Formula & Symmetry & System & Method & Remark & Result \\
\hline
amorphous InZnO_x (In/Zn = 2/1) & - & In atom (bonded to 6 O at 2.14 to 2.26 Å), defect-free quenched configuration #6 & LAK on r2SCAN geometries & such values missed their lab check, which had only other elements; a learned potential made the glass; the sign means little, as η is near 1 & quadrupole coupling constant C_Q of ¹¹⁵In 172 MHz \\
anatase TiO2 & I41/amd & Cr on Ti's site, charge +2, spin 1, about Cs symmetry, nucleus: Cr with 6 O at 1.62 to 2.06 Å, part of the defect and with the most spin & DD-PBE0 on HSE06 geometries & a lower, rearranged state exists; the ground state is unsure & N↑ − N↓ in the atom's Voronoi cell 1.040 electrons \\
In solute atom at the Σ3 (112) symmetric tilt grain boundary about [1-10] in fcc Rh & - & 1 solute atom per 0.71 nm² & PBEsol & the same calculation in r2SCAN missed its lab check & impurity segregation energy from substitutional solution in bulk rhodium, energetically most favourable site (negative if bound) -0.42 eV \\
bixbyite Sc$_{2}$O$_{3}$ & - & Ti–vacancy complex (TiSc–VSc), in the lowest-energy configuration along its migration path & r2SCAN & a rival form or path lies close; not checked against measurements & V$_{rel}$ (q = -2, E$_{F}$ = VBM) 1.8 Å^3; charge-state -2 relaxation volume, Fermi level pinned to the conduction band edge -0.8 Å^3 \\
clean Si(001)-2×1 & - & band of the bend of GeH bonded to three Si (2 modes per cell) at the reacting site after the step H2O(g) → OH* + H* (at the two atoms of one dimer (bare Si and bare Ge)), 2.4 nm² cell & rev-vdW-DF2 & the product may have lower forms & intensity-weighted average harmonic wavenumber 538 cm⁻¹ \\
diamond (C) & - & Be at a substitutional site (BeC), charge state +1, 3 unpaired electrons, free-carrier scattering neglected & PBEsol (partly with r2SCAN force constants) + T-matrix and Boltzmann transport & the same calculation in r2SCAN missed its lab check on dopants that give free carriers; leaves out scattering by the defect's spin or reorientation; from a small supercell, whose images affect the defect strongly & critical defect concentration for a 10% drop in κ$_{L}$ at 300 K 3.1e+18 per cm³; critical defect concentration for a 50% drop in κ$_{L}$ at 300 K 4.8e+19 per cm³ \\
reaction Al(N(CH3)2)(iPr-amd)* → Al(iPr-amd)* + N(CH3)2* on Al/Cu-terminated θ-CuAl2(101) & - & iPr-amd: N,N'-diisopropylacetamidinate & r2SCAN+rVV10//rev-vdW-DF2 & the same calculation in rev-vdW-DF2 missed its lab check & E$_{TS}$ − E$_{IS}$, with the adsorbed reactant as initial state 0.84 eV \\
gas-phase oxygen transfer TaHCp2 + N2O → TaH(O)Cp2 + N2 & - & - & ωB97X-D3(BJ) & - & ΔS$_{rxn}$ at 298 K and 1 bar -3.2 J/(mol K); ZPE contribution to the enthalpy of reaction -1.3 kJ/mol \\
Ir(111) (clean surface) & - & C atom (in C10H9Co2O4; bonded to 2 C and 2 Co) of reacted dicobalt hexacarbonyl tert-butylacetylene (split into C10H9Co2O4 (on Ir), 2 × CO (on Ir) and H (on Ir)), adsorbed at a surface density of 0.63 × 10¹⁴ per cm² & RPBE ΔSCF on r2SCAN+rVV10 geometries & its lab check passed, but had no case like this; other products may be lower & C 1s core-level binding energy relative to E$_{F}$ (calibrated against one experimental peak) 283.50 eV \\
pristine (10-10)-oriented slab of wurtzite-phase ZnO & - & C atom (in C2H5S; bonded to 2 H, C and S) of reacted EtSH (split into C2H5S (on Zn) and H (on O)), adsorbed at a surface density of 0.75 × 10¹⁴ per cm² & HSE06 ΔSCF on r2SCAN+rVV10 geometries & its lab check passed, but had no case like this; other products may be lower & C 1s binding energy (referenced to the vacuum level of the adsorbate-free surface, calibrated to one measured line) 290.27 eV \\
amorphous InGaO_x (In/Ga = 1/1) & - & O atom (bonded to 2 In and 1 Ga; 3.06 Å from the defect) at an O vacancy with one H 3.7 Å away (charge -1; as H on metal; the missing O was bonded to 1 In and 2 Ga; the metals nearest to the vacant site are In at 1.5 Å, In at 2.0 Å, In at 2.4 Å, In at 3.3 Å and Ga at 3.3 Å) & r2SCAN & such values missed their lab check; a learned potential made the glass; it may ionize in a larger cell; metals trap two of the electrons, and in HSE06 such forms are almost never as stable as charge +1 & ¹⁷O C_Q 5.21 MHz; asymmetry η$_{Q}$ of the quadrupole coupling tensor 0.58 \\
Sn_3/RuO$_{2}$(110) (clean surface) & - & lowest-energy 3D or upright configuration & PBEsol & the slab's magnetism may be an artefact & shortest Sn-Sn distance in the cluster 2.81 Å; minimum distance to surface O atoms 2.03 Å; Q$_{Bader}$ of the cluster 1.59 e; net Hirshfeld spin moment of the cluster 0.0 μB; energy to detach the cluster from the support with its shape held frozen (positive if bound) 4.00 eV \\
4H-SiC & P63mc & F on C's site next to Sc on Si's site, 4H polytype, charge -1, spin 1/2, on the hexagonal site of Si and the quasi-cubic site of C, about Cs symmetry, nucleus: C with 4 Si at 1.84 to 1.90 Å, 3.55 Å from the atom with the most spin, mean of 2 alike & HSE06 & - & smallest-magnitude principal value of the ¹³C hyperfine tensor 8.25 MHz; ¹³C hyperfine principal value A$_{2}$ (intermediate in magnitude) 8.71 MHz; principal ¹³C hyperfine coupling constant of largest magnitude 15.6 MHz; core-polarization contribution to the ¹³C isotropic hyperfine coupling constant -1.84 MHz \\
amorphous Al2O3 on amorphous InGaZn4O7 & - & O atom (bonded to 1 H at 0.97 Å, 2 Zn at 1.99 to 2.05 Å and 1 In at 2.22 Å; bonded to the added H; 6.7 Å into the amorphous InGaZn4O7 from the other interface) at interstitial H (charge +1; 6.9 Å into the amorphous InGaZn4O7 from the interface) in a stack & PBEsol ΔSCF on HSE06 geometries & atoms' shifts narrowly missed their lab check; one small model of the interface; atoms move off their sites & E$_{B}$ − ⟨E$_{B}$⟩ for O 1s (average taken inside the amorphous InGaZn$_{4}$O$_{7}$ without the defect) 1.48 eV; O 1s ΔBE (initial-state part, ref. mean BE inside a-InGaZn$_{4}$O$_{7}$ without the defect) 0.68 eV; final-state contribution to the O 1s core-level shift relative to the mean line inside defect-free amorphous InGaZn$_{4}$O$_{7}$ 0.80 eV \\
interstitial hydrogen in amorphous tin zinc oxide (Sn:Zn = 1:1) & - & mean of the samples & DD-PBE0 + transition-state theory with r2SCAN prefactors & a learned potential made the glass; the activation energy is too high, to judge by measurements on In-Ga-Zn oxides & base-10 logarithm of the defect diffusivity in cm²/s at 100 °C in the +1 charge state -17.6; base-10 logarithm of the defect diffusivity in cm²/s at 200 °C in the +1 charge state -14.2; base-10 logarithm of the defect diffusivity in cm²/s at 300 °C in the +1 charge state -12.0; base-10 logarithm of the defect diffusivity in cm²/s at 400 °C in the +1 charge state -10.5 \\
interstitial H near SiO$_{2}$ on polar Al$_{0.25}$Ga$_{0.75}$N faces & - & 3.4 Å into the Al0.25Ga0.75N from interface 1, the metal face, (0001), of Al0.25Ga0.75N against SiO2, bonded to 1 N at charge +1, bonded to 2 Al + 1 Ga at charge -1 & HSE06 & one site in one model; a metastable level; the H stays a proton, with its electrons on the stack's own atoms; its depth differs with its charge; this method missed its lab check; includes rebonding & defect level above the Al$_{0.25}$Ga$_{0.75}$N VBM for a change of charge from 0 to +1 with atoms frozen in the initial-state geometry 1.94 eV; E$_{relax}$ after vertical transition (0 → +1) 1.57 eV; configuration coordinate displacement ΔQ for the +1/0 transition 11.0 amu^½ Å \\